{"formula": "MnTiBa2O6", "sg": "Fm-3m, cubic", "xc": "DFT (PBEsol)", "remark": "not the ground state; doubtful", "hole effective mass (harmonic mean over directions) [mₑ]": 3.909}
{"formula": "HgSnCl6", "sg": "R-3", "xc": "TM", "hole effective mass (harmonic mean over directions) [mₑ]": 1.591}
{"formula": "AuLaMgP2", "sg": "P3m1, trigonal", "xc": "r2SCAN meta-GGA", "hole effective mass (harmonic mean over directions) [mₑ]": 0.300, "Voigt–Reuss–Hill shear modulus [GPa]": 42.07, "Young's modulus (Voigt–Reuss–Hill average) [GPa]": 107.3, "elastic stiffness coefficient c11 [GPa]": 157.0, "elastic stiffness coefficient c12 [GPa]": 48.20}
{"formula": "RbLiZnSe2", "sg": "I-4m2", "xc": "DFT (PBEsol)", "remark": "doubtful", "hole effective mass (harmonic mean over directions) [mₑ]": 0.538}
{"formula": "ordered ZnS0.6Te0.4", "sg": "Imm2, orthorhombic", "xc": "BEEF-vdW", "hole effective mass (harmonic mean over directions) [mₑ]": 0.407}
{"formula": "Hf3Te2SeH3I3", "sg": "Cm", "xc": "r2SCAN meta-GGA", "hole effective mass (harmonic mean over directions) [mₑ]": 0.633}
{"formula": "ordered AlAs0.4Sb0.6", "sg": "R3m, rhombohedral", "xc": "WC", "hole effective mass (harmonic mean over directions) [mₑ]": 0.200}
{"formula": "Cs3SO4F", "sg": "P-43m, cubic", "xc": "MS2", "remark": "doubtful", "hole effective mass (harmonic mean over directions) [mₑ]": 3.081}